Simulation summary

* A-type yttrium sesquioxide in P-3m1, trigonal: rSCAN average electron effective mass 0.79 m_0
* Rb4Br3F in Pm-3m, cubic: revPBE average electron effective mass 0.42 m_0
* Lu2VAsO8 in I-4m2: DFT-PBEsol average electron effective mass 2.14 m_0
* stannic sulfide in I-42d, tetragonal: DFT-PBEsol average electron effective mass 0.29 m_0
* B3 beryllium selenide, (001) in-plane biaxial strain of -2.25%: DFT-PBE average electron effective mass 0.35 m_0
* germanium disulphide in I-42d, tetragonal, fixed GeSe2 cell: DFT-PBE average electron effective mass 0.74 m_0
* ordered Ga0.5Al0.5Sb in P-4m2, tetragonal, +2.4% (001) biaxial strain, out-of-plane dimension fixed: DFT (r2SCAN) (remark: doubtful) average electron effective mass 0.05 m_0
* CaZn2N2 in P-3m1, trigonal: DFT-PBEsol average electron effective mass 0.13 m_0
* Cd2ZnSe3 in I-4m2, tetragonal: DFT-PBEsol average electron effective mass 0.06 m_0
* ordered AlAs0.5Sb0.5 in P-4m2, tetragonal: rSCAN average electron effective mass 0.18 m_0
* boron nitride in F-43m, cubic, +1% (111) biaxial strain, out-of-plane dimension fixed: WC average electron effective mass 0.38 m_0
* AlBN2 in P3m1: DFT-PBEsol average electron effective mass 0.49 m_0
* cubic boron monoarsenide, at p = 2.5 GPa: GFN1-xTB (tight binding) average electron effective mass 0.35 m_0
* cristobalite-type boron arsenate: DFT-PBE average electron effective mass 0.72 m_0
* rhombohedral potassium metaniobate in R3m, rhombohedral: DFT-PBE average electron effective mass 0.76 m_0
* MgCdSe2 in P3m1: DFT-PBEsol average electron effective mass 0.12 m_0